DFT results

Formula  System  Theory  Remark  Result
normal Si-Si bond with added sulfur near the Si(001)/SiO2 interface in model 2  1.9 Å deep in Si, measured from interface 1  r²SCAN  one site in one model; the passivant doesn't stay bonded at the defect; the defect moves or rebonds away from this site; not checked against measurements  passivation reaction energy (negative if exothermic) exchanging atoms with orthorhombic S8 (Fermi level at mid-gap of Si) -0.49 eV; passivation reaction energy (negative if exothermic) from H2S, releasing H2 (Fermi level at mid-gap of Si) -0.21 eV
oxygen vacancy after S addition in the near-interface region of Al2O3 (amorphous) on In2O3(001) (bixbyite)  0.0 Å from interface 1, on the bixbyite In2O3 side  HSE  one site in one model; not checked against measurements  passivation reaction energy (negative if exothermic) exchanging atoms with orthorhombic S8 (Fermi level at mid-gap of bixbyite In2O3) -0.09 eV; passivation reaction energy (negative if exothermic) from H2S, releasing H2 (Fermi level at mid-gap of bixbyite In2O3) 0.34 eV
an O vacancy with added S near the interface of amorphous SiO2 on amorphous InGaZnO4 (model 2)  1.2 Å into the amorphous InGaZnO4 from interface 1  r²SCAN  one site in one model; the defect moves or rebonds away from this site; a nearby site is lower; a lower structure may be missing; includes a wider rearrangement of the stack; not checked against measurements  passivation reaction energy (negative if exothermic) exchanging atoms with orthorhombic S8 (Fermi level at mid-gap of amorphous InGaZnO4) -0.64 eV; H2S passivation energy with H2 as by-product, negative when exothermic, Fermi level mid-gap in amorphous InGaZnO4 -0.36 eV
an O vacancy with added S near the interface of amorphous Al2O3 on amorphous In3GaZn2O8  0.4 Å into the amorphous In3GaZn2O8 from interface 1  r²SCAN  one site in one model; a lower structure may be missing; the passivant doesn't stay bonded at the defect; includes a wider rearrangement of the stack; an unsure charge correction; not checked against measurements  passivation reaction energy (negative if exothermic) exchanging atoms with orthorhombic S8 (Fermi level at mid-gap of amorphous In3GaZn2O8) 0.30 eV; H2S passivation energy with H2 as by-product, negative when exothermic, Fermi level mid-gap in amorphous In3GaZn2O8 0.58 eV